DFT results

amorphous InGaZnO4 (cooled at 3 K/ps), Zn atom (neighbours O at 1.99, 1.99 and 2.02 Å; H at 1.73 Å; nearest metal Ga at 3.08 Å; 1.73 Å from the defect) at interstitial H (charge -1; as H on metal; nearest metals Zn at 1.7 Å, Ga at 1.8 Å, Ga at 3.0 Å, Zn at 3.3 Å and Ga at 3.3 Å) by HSE06 ΔSCF on r2SCAN geometries (remark: not checked against measurements; a learned potential made the glass; usually not the lowest form at this charge; includes a lasting rearrangement of the glass; without the cell's charged background, about 0.2 eV higher per unit of positive charge) => Zn 2p core-level shift (CLS) from the mean Zn binding energy in the pristine film -0.24 eV